Simulation summary

An In atom (neighbours O at 2.10, 2.10, 2.12, 2.22 and 2.33 Å; nearest metal Zn at 2.95 Å; 2.51 Å from the defect) at an O vacancy (charge +1; the missing O was bonded to 1 In and 3 Ga; nearest metals Ga at 2.0 Å, Ga at 2.3 Å, Ga at 2.4 Å, In at 2.5 Å and Ga at 3.7 Å) in non-crystalline InGaZnO₄ was studied in r²SCAN (remark: not checked against measurements; a learned potential made the glass; it may ionize in a larger cell; this method's Ga and In couplings were 30 to 70% too small in two measured radicals; the isotropic part lacks core polarization; this form is never the stable one in HSE06), where its A_iso(¹¹⁵In) equals 120 MHz, its principal value of A(¹¹⁵In) with the smallest magnitude equals 117 MHz, its principal ¹¹⁵In hyperfine coupling constant of intermediate magnitude equals 117 MHz and its ¹¹⁵In A-tensor principal value (largest by absolute value) equals 126 MHz.